DFT results

K₂CAs₂ (I4/mmm) by DFT (r2SCAN) (remark: doubtful: it relaxed to a cell whose proportions differ from the given one's by over 8%) -> E_f -0.01 eV atom⁻¹
Mn3Fe6Ni4Pt2 (P-1) by PET-OMat-S (machine-learned potential) -> lowest ω_opt(Γ) (< 0 if imaginary) 65.66 cm^-1
MgLa2SiO6 (R-3) by DFT (r2SCAN) -> average electron effective mass 0.86 mₑ
CdO (Fm-3m) by r²SCAN+rVV10 -> optical transition energy (median) 5.682 eV
cadmium tin diphosphide chalcopyrite, +5.4% shear strain between [110] and [001] by DFT (PBEsol) -> elastic strain energy 9.415 meV per atom, shear stress σs 2.229 GPa
Rb₂TeCl₄Br₂ (I4/mmm), -0.8% uniaxial strain along [110] by GLLB-SC -> average electron effective mass 0.68 mₑ
ordered Mg₀.₅Hg₀.₅Te (Pmn2₁), -0.75% uniaxial strain along [010] by rSCAN -> atomic volume 34.6 Å³/atom
GdCuSTe (R3̄m), +1% uniaxial strain along [0001], other dimensions held by hybrid DFT (HSE06) -> calculated VBM–CBM gap 1.73 eV
C₄F₆ (R3̄m), at 4.5 GPa by r²SCAN+D3(BJ) -> atomic volume 10.8 Å³/atom
FeBi₂F₈ (C2/m), +1% biaxial strain in the (001) plane by DFT (r2SCAN) -> atomic volume 14.7 Å³/atom
ordered K₁.₅Na₀.₅AuAs (Pm) by PET-OMAD-S (machine-learned potential) -> compression modulus 22 GPa
ScB3N4 (Amm2), Imm2 order by B3PW91 (remark: doubtful: it includes the strain energy of another functional's geometry) -> relative energy vs. P4̄3m ordering -225.2 meV per atom
Fe₂Pt (P3̄m1) by r²SCAN-L -> density of electronic states g(E) within roughly 0.2 eV on either side of the Fermi level 1.089 states/eV per atom, spin polarization near EF -74.60 %, largest local spin magnetic moment μ_spin 2.983 μ_B
Cs₂CuMnI₅Cl (Fmm2), spins parallel by DFT (r2SCAN) -> atomic volume 38.7 Å³/atom
rhombohedral double perovskite Ba₂BiTaO₆, at 9 GPa by DFT (PBEsol) (remark: without LO-TO splitting) -> highest-frequency Γ mode without LO–TO splitting 814 cm^-1
ordered Mg₀.₁₂₅Cd₀.₈₇₅Te (I4̄2m) by DFT (PBEsol) -> E_f -0.43 eV atom⁻¹
RaAgSCl (P4/nmm) by SCAN0 (remark: doubtful: differences from other cells or methods may come from unequal k-meshes, smearings or other settings) -> calculated Eg^dir 3.237 eV
Ti₈Fe₆IrPt (I4/mmm) by PET-OMat-S (machine-learned potential) -> atomic volume 13.5 Å³/atom
FeCo₇ (Fm3̄m) by PET-OMat-S (machine-learned potential) -> atomic volume 11.0 Å³/atom
MnPd₃PtNi₃ (P4̄m2) by DFT-LDA (remark: doubtful) -> magnetic moment per atom 0.67 μB per atom
FeGa3 (P42/mnm), +4.5% shear strain between [100] and [001] by PET-OMat-S (machine-learned potential) -> elastic strain energy 8.205 meV per atom, shear stress σs 3.626 GPa
Hf₂N₂O (C2/m), +1% biaxial strain in the (001) plane by PET-OMat-S+D3(BJ) (machine-learned potential) -> elastic strain energy 2.867 meV per atom, average of the two in-plane principal stresses (tension taken as positive) 3.907 GPa
ZrScTi₂Ni₈Zn₄ (I4/mmm) by DFT (PBEsol) -> atomic volume 12.8 Å³/atom
Fe₄Al (I4/m) by DFT (r2SCAN) -> calculated VBM–CBM gap 0.00 eV